Calculated properties

According to r²SCAN+rVV10, a sheet of BiSb3SeTe5 [Cm] (2 layers) has a VBM depth below vacuum of 4.86 eV.
According to r²SCAN+SOC, an aluminum atom occupying a lithium lattice site (next to 4 Ag and 4 Li) in rhombohedral BiPbAg2Li4 [R3m, #160] (substituted fraction x = 1/16) has a D(E) averaged from about 0.4 eV below to about 0.4 eV above EF of 0.163 states/eV per atom.
At the DFT (PBE) level, a (110)-cut slab of ZnCu (ca. 8 Å thick, outermost copper exchanged for silver) shows an electron work function of 4.43 eV.
At the PBE0@PBE level, a (10-10)-cut slab of CdSe (ca. 15 Å thick, outermost selenium exchanged for sulfur) shows a calculated minimum direct band gap of 2.569 eV.
According to DFT (PBEsol), orthorhombic Ti2SiGeO8 [Immm, #71] has a bulk modulus B0 of 240 GPa.
According to DFT (PBE), monoclinic Ni2BaAs2 [C2/m, #12] has a D(E) averaged from about 0.2 eV below to about 0.2 eV above EF of 0.696 states/eV per atom.
At the DFT-LDA level, the (11-20) surface plane of trigonal AlCaAs [P3m1, #156] (7.9-Å-thick slab) shows an EA of 2.92 eV.
According to DFT-LDA, a neutral lithium interstitial in villiaumite (NaF) (fluorine-rich, 32 atoms/cell) (remark: doubtful: it includes the strain energy of another functional's geometry) has a defect formation enthalpy ΔHf of 1.49 eV.
According to DFT (PBE), the (100) surface of CoCu [C2/m] (8.2 Å film) has a magnetic moment of 0.84 Bohr magnetons per atom.
At the SevenNet-l3i5 (machine-learned potential) level, a neutral hafnium vacancy (site 1 of 2) in orthorhombic ordered Hf0.75Ti0.25C [Cmmm, #65] (pure-element reservoirs, 32-atom supercell) shows a defect formation enthalpy ΔHf of 8.16 eV.
At the DFT (PBEsol) level, monoclinic Sn2Ge3Se2S3 [Cm, #8] shows an atomic volume of 22.6 A^3/atom.
According to DFT (PBEsol), the (110) surface plane of cubic Ni2CoMn [F-43m, #216] (5.9-Å-thick slab) has a mean nearest-neighbor separation of 2.363 angstrom, a vertical distance between the film's topmost and bottommost nuclei of 4.202 angstrom and a separation of the closest pair of atoms of 2.299 angstrom.
According to HSE06@PBE, the (111) surface of antifluorite Rb2S [Fm-3m] (13.6 Å film) has a calculated minimum direct band gap of 2.843 eV.
At the DFT (PBE) level, an arsenic atom occupying a germanium lattice site in tetragonal ordered Ca2Si0.5Ge0.5 [P4/mmm, #123] (substituted fraction x = 1/4) (remark: doubtful: it includes the strain energy of another functional's geometry) shows a substitution energy of -0.91 eV.
According to r²SCAN+rVV10, the (001) surface plane of diamond cubic Si [Fd-3m, #227] (hydrogen-terminated film, 8.2 Å thick) has a VBM depth below vacuum of 5.31 eV.
At the DFT (r2SCAN) level, a nitrogen atom occupying a sulfur lattice site in tetragonal V5S4 [I4/m, #87] (substituted fraction x = 1/12) shows a D(E) averaged from about 0.4 eV below to about 0.4 eV above EF of 0.599 states/eV per atom.